DFT results

compound	symmetry	case	functional	remark	result
Ru	P63/mmc	ordered alloy with Co on 1 of 16 Ru sites, neutral Ru15Co cell of symmetry P-6m2, in tension along [0001], other stresses relaxed	r2SCAN	-	volume change (at 10% tensile strain) 6.3 %; volume change (at 12.5% tensile strain) 7.7 %
bare RuAl(110)	-	C atom (bonded to H and 2 C, and to 2 Ru of the surface) of intact adsorbed CoCp2, coverage 1.00 per nm²	r2SCAN on r2SCAN+rVV10 geometries	partly dissociated, with a bond stretched by over 18%; may be in another magnetic state; at best metastable, as a reacted form is lower	Bader charge of C (ground state) -0.27 e; Bader charge of C (with the core hole, counting its charge) -1.11 e; adsorbate's gain of Bader electrons with the core hole (which overstates the charge transfer) 0.91
amorphous indium gallium zinc oxide with an atomic ratio of In:Ga:Zn = 3:2:1	-	O atom (bonded to 2 In, 1 Ga and 1 Zn; 3.05 Å from the defect) at an O vacancy holding one H (charge +1; as H on metal; the missing O was bonded to 1 In and 2 Ga; nearest metals Ga at 1.7 Å, Ga at 2.1 Å, In at 2.5 Å, Ga at 3.0 Å and Zn at 3.6 Å)	r2SCAN	not checked against measurements; a learned potential made the glass; without the cell's charged background, about 0.2 eV higher per unit of positive charge; with the core hole its sign may differ	initial-state O 1s binding-energy shift (relative to its element's mean in the defect-free film) -0.10 eV; initial-state O 1s binding-energy shift (relative to the same atom without the defect) -0.06 eV
amorphous indium gallium zinc oxide with an atomic ratio of In:Ga:Zn = 1:1:4	-	In atom (with a share of the trapped electrons; neighbours O at 2.06, 2.09 and 2.13 Å; nearest metal Zn at 2.76 Å; 1.78 Å from the defect) at an O vacancy (charge 0; the missing O was bonded to 1 In and 2 Zn; nearest metals Zn at 1.6 Å, Zn at 1.7 Å, In at 1.8 Å, Zn at 2.8 Å and In at 3.0 Å)	r2SCAN	not checked against measurements; a learned potential made the glass; with the core hole its sign may differ	initial-state In 1s binding-energy shift (relative to its element's mean in the defect-free film) -0.12 eV; initial-state In 1s binding-energy shift (relative to the same atom without the defect) -0.17 eV
a shorted capacitor of polar (Pca21) Hf0.5Zr0.5O2 (111) between Ir(111) electrodes	-	6 cation planes thick, ordered alloy, fcc Ir strained to fit the film, abrupt single-domain model, polarization counted from cubic fluorite, with 1/2 O removed for each outermost cation at its top interface, at the top electrode	PBEsol with a finer k-mesh on r2SCAN+rVV10 geometries	the same calculation in r2SCAN+rVV10 missed its lab check; includes any change in the interface's bonding	change in the electron barrier on polarization switching (pointing away from the electrode minus toward it) 0.00 eV
fifth transition state in the aqueous cleavage of the Si-Ge bond of SiF3-Ge(GeH3)3 (a cluster model of SiGe) by F⁻	-	3 further explicit waters, etchant at 1 mol/L, associative path; at this point: H transfer	B3LYP-D4/C-PCM	-	Si-Ge distance (bond to the leaving group) 4.648 Å; magnitude of the imaginary frequency 1250 cm-1
AbC/AbC-stacked ZrSSe over ZrS₂ (S, Zr and Se planes from the bottom up)	-	registry given bottom first, anions in caps, strained to a shared lattice constant a	rev-vdW-DF2 with spin-orbit coupling	not checked against measurements	calculated band gap 0.3 eV
Si₀.₅Ge₀.₅(100) with every Si–Ge dimer saturated by OH (on Si) and H (on Ge), adjacent dimers in a row oppositely oriented	-	Zn atom (in C2H5Zn; bonded to C, and to O of the surface) of the adsorbed product of the step O-H* + ZnEt2 → O-ZnEt* + C2H6, adsorbed at a surface density of 0.82 × 10¹⁴ per cm²	PBEsol ΔSCF on r2SCAN+rVV10 geometries	its lab check passed, but had no case like this; one random arrangement of the alloy; its calibration, in a metal, may not carry over; the product may have lower forms	core-level Zn 2p3/2 binding energy (from the vacuum level of the adsorbate-free surface, calibrated to one measured line) 1027.42 eV
lone In adatom at a square-microfaceted A step on Ag(111)	-	-	transition-state theory on r2SCAN+rVV10	this method missed its lab check on barriers	rate per path of hopping along the step's foot (25 °C) 6e+08 s⁻¹; rate per path of hopping along the step's foot (100 °C) 3.1e+09 s⁻¹; rate per path of hopping along the step's foot (250 °C) 2e+10 s⁻¹; rate per path of hopping along the step's foot (400 °C) 5.5e+10 s⁻¹
polar Pca2₁ Hf₀.₅Zr₀.₅O₂ with cation-site Al and anion-site H fractions of 6.25% and 3.12% respectively	-	fully relaxed, single Hf₁₅Zr₁₅Al₂O₆₂H₂ SQS	LDA	not checked against measurements	Hill bulk modulus 222 GPa; Hill shear modulus 104 GPa
Ir(acac)(CO)₂* → Ir(CH₃C(O)CC(CH₃)O)(CO)₂* + H* on Ir(211) with 7.7 preadsorbed CO per nm²	-	1.82 nm² cell, acac: acetylacetonate	r2SCAN+rVV10//rev-vdW-DF2	the same calculation in rev-vdW-DF2 missed its lab check on clean surfaces' barriers; an adsorbed state may be short-lived; it may split as it lands; the barrier may be far too high, as the path may not begin at the reactant's lowest pose	activation barrier from the adsorbed reactant 0.77 eV
SnF₄ (001) surface	-	ligand transfer F* + TiCl4 → Cl* + TiFCl3, which hands Cl to a top Sn atom (originally bonded to 6 F; already with 1 Cl in place of as many F), 1.65 nm^2 surface supercell	transition-state theory on r2SCAN+rVV10	this method missed its lab check on barriers; a lower path may exist; the products lie above the transition state; the saddle may be that of another motion	log10 of the rate of crossing the barrier in s⁻¹ (from the gas at 1 Torr, per free site, 150 °C) -4.8; log10 of the rate of crossing the barrier in s⁻¹ (from the gas at 1 Torr, per free site, 250 °C) -4.0; log10 of the rate of crossing the barrier in s⁻¹ (from the gas at 1 Torr, per free site, 350 °C) -3.4; log10 of the rate constant of crossing the barrier in s⁻¹ (from the adsorbed state, 150 °C) 2.4; log10 of the rate constant of crossing the barrier in s⁻¹ (from the adsorbed state, 250 °C) 4.0; log10 of the rate constant of crossing the barrier in s⁻¹ (from the adsorbed state, 350 °C) 5.1
amorphous In-Ga-Zn oxide (In:Ga:Zn = 1:3:2)	-	O atom (bonded to 1 In, 2 Ga and 1 Zn; 3.99 Å from the defect) at interstitial H (charge +1; as a hydroxyl; nearest metals Zn at 2.2 Å, Zn at 2.4 Å, In at 2.6 Å, Zn at 2.6 Å and Ga at 2.9 Å)	HSE06 on r2SCAN geometries	such values missed their lab check; a learned potential made the glass; the sign means little, as η is near 1	quadrupole coupling C_Q of ¹⁷O 2.14 MHz
NH₄⁺-assisted cleavage by F⁻ of the Si–O bond in a Si(OSiH₃)₃-OH cluster representing SiO₂ in water	-	with 3 extra water molecules treated explicitly, 1 mol L⁻¹ preassembled etchant, via an associative pathway	ωB97M-V/SMD//B3LYP-D4	this method missed its lab check; the change with temperature is unreliable	Gibbs energy barrier at 80 °C (largest rise from the reactants or any minimum reached first) 68.1 kJ/mol; log10 of the Eyring rate per bond in s⁻¹ (80 °C, 1 mol/L of preassociated etchant) 2.8
the aqueous cleavage of the Si-N bond of SiF3-NHSi(OH)3 (a cluster model of silicon nitride) by water (helped by H3PO4)	-	3 further explicit waters, etchant at 1 mol/L, associative path	B3LYP-D4/C-PCM	this method missed its lab check; ωB97M-V's Si-N barriers are far below those from measured etch rates	Gibbs energy rise at 25 °C (between the two points that set ωB97M-V's barrier) 57.6 kJ/mol
amorphous SiO2 with 4.1 OH per nm²	-	C atom (in C3H9OSi; bonded to 3 H and Si) of the adsorbed product of the step O-H* + SiHMe(OEt)2 → O-SiHMe(OEt)* + EtOH, coverage 0.69 per nm²	r2SCAN on r2SCAN+rVV10 geometries	one small patch, and a learned potential made the glass; the surface is metastable, as it has a lower form; the product may have lower forms	Bader charge of C (ground state) -0.71 e; Bader charge of C (with the core hole, counting its charge) -1.41 e; adsorbate's gain of Bader electrons with the core hole (which overstates the charge transfer) 0.08